Calculations on the reaction SiH3N(CH3)2* → SiH2N(CH3)2* + H* on Si-terminated tetragonal MoSi2(112) precovered with 19.4 Mo per nm² (1.24 nm² cell) with rev-vdW-DF2 (remark: this method missed its lab check on clean surfaces' barriers; the surface itself rearranges; the layer rearranges into a lower form than its reference; an adsorbed state may be short-lived; it may split as it lands; the barrier may be far too high, as the top wasn't joined to the reactant; no saddle, as the path falls straight to the products; further bonds break past the saddle) yield a proposed-path barrier height above the adsorbed initial state of 0.44 eV.